Computed values

## V2In2O7 (#12), (010) facet
r²SCAN+U results
cation-site H2O adsorption energy: -0.63 eV
cation-site NH3 adsorption energy: -0.60 eV
adsorption energy difference (H2O minus NH3) at a metal or metalloid cation site: -0.03 eV

## VTi2O4 (#15), (010) facet, on: cation
r²SCAN+U results
remark: with the H2O split
cation-site H2O adsorption energy: -1.89 eV
adsorption energy difference (CO minus H2O) at a metal or metalloid cation site: 0.17 eV

## W2Y5O12 (#12), (11-2) facet
r²SCAN+U results
remark: with the H2O split
cation-site H2O adsorption energy: -1.26 eV
adsorption energy difference (H2O minus NH3) at a metal or metalloid cation site: -0.12 eV

## V5CuO12 (#12), (100) facet, on: cation
r²SCAN+U results
cation-site H2O adsorption energy: -0.65 eV
cation-site NH3 adsorption energy: -0.89 eV
adsorption energy difference (H2O minus NH3) at a metal or metalloid cation site: 0.24 eV

## V4Sr7Te12O41 (#2), (1-10) facet
DFT-r2SCAN results
cation-site H2O adsorption energy: -0.89 eV
cation-site CO adsorption energy: -0.28 eV
adsorption energy difference (CO minus H2O) at a metal or metalloid cation site: 0.61 eV

## SmTaO4 (P2/c), (010) surface
DFT-r2SCAN results
cation-site H2O adsorption energy: -1.01 eV
cation-site NH3 adsorption energy: -1.03 eV
adsorption energy difference (H2O minus NH3) at a metal or metalloid cation site: 0.02 eV

## Mo2MgO4 (#227), (110) facet, on: cation
r²SCAN+U results
remark: with the H2O split
cation-site H2O adsorption energy: -2.63 eV
adsorption energy difference (CO minus H2O) at a metal or metalloid cation site: 1.05 eV

## W2FeYO8 (#2), (010) facet, on: cation
r²SCAN+U results
cation-site H2O adsorption energy: -1.10 eV
cation-site NH3 adsorption energy: -1.09 eV
adsorption energy difference (H2O minus NH3) at a metal or metalloid cation site: -0.01 eV

## Ba2B10O17 (P-1), (10-1) surface
DFT-r2SCAN results
cation-site H2O adsorption energy: -1.12 eV
cation-site NH3 adsorption energy: -0.86 eV
adsorption energy difference (H2O minus NH3) at a metal or metalloid cation site: -0.26 eV

## V2O3 (Ibca), (111) surface
r²SCAN+U results
remark: with the H2O split
cation-site H2O adsorption energy: -1.20 eV
adsorption energy difference (H2O minus NH3) at a metal or metalloid cation site: -0.10 eV

## VAl2Li3O6 (#12), (131) facet
DFT-r2SCAN results
remark: with the H2O split
cation-site H2O adsorption energy: -0.94 eV
adsorption energy difference (CO minus H2O) at a metal or metalloid cation site: 0.00 eV

## Cs2PdI6O18 (#148), (10-11) facet
DFT-r2SCAN results
cation-site H2O adsorption energy: -0.65 eV
cation-site CO adsorption energy: -0.17 eV
adsorption energy difference (CO minus H2O) at a metal or metalloid cation site: 0.48 eV

## pseudobrookite cobalt dititanate, (023) facet
r²SCAN+U results
cation-site H2O adsorption energy: -0.78 eV
cation-site NH3 adsorption energy: -0.97 eV
adsorption energy difference (H2O minus NH3) at a metal or metalloid cation site: 0.19 eV

## V10BaO15 (#64), (210) facet
r²SCAN+U results
cation-site H2O adsorption energy: -1.34 eV
cation-site NH3 adsorption energy: -1.26 eV
adsorption energy difference (H2O minus NH3) at a metal or metalloid cation site: -0.08 eV

## Ti2Si2O7 (#12), (110) facet
DFT-r2SCAN results
cation-site H2O adsorption energy: -1.02 eV
cation-site NH3 adsorption energy: -1.15 eV
adsorption energy difference (H2O minus NH3) at a metal or metalloid cation site: 0.13 eV

## copper(I) phosphate (#164), (0001) facet
DFT-r2SCAN results
cation-site H2O adsorption energy: -0.44 eV
cation-site NH3 adsorption energy: -0.62 eV
adsorption energy difference (H2O minus NH3) at a metal or metalloid cation site: 0.18 eV